Computed values

Crystal & Symmetry & Method & Result \\
\hline
trigonal BaCoAtO$_{6}$ & P312, no. 149 & r2SCAN+U & unsigned quadrupole coupling constant (QCC) of O 7.82 MHz; frequency of the uppermost O NQR line 2.13 MHz \\
cubic GdCu$_{4}$Ag & F-43m, no. 216 & DFT-r2SCAN & volume-normalized absorption cross section of a small nanosphere in water (400–700 nm) 20 μm²/μm³; volume-normalized absorption cross section of a small nanosphere in water (700–1350 nm) 7.2 μm²/μm³ \\